First-principles data

Within r²SCAN+rVV10, a Cl atom (bonded to As and In of the surface) of reacted ClF3 (split into Cl (on As and In), F (on Ga), F (on In) and F (on Ga and In)) on clean In0.5Ga0.5As(110) surface (adsorption density 0.69 nm⁻²) (remark: the alloy is an ordered stand-in; other products may be lower) is found to have a length of the Cl-As bond to the substrate of 2.35 Å, a length of the Cl-In bond to the substrate of 2.71 Å and a vertical offset Δz from the highest non-H atom of the pre-adsorption surface of 0.7 Å.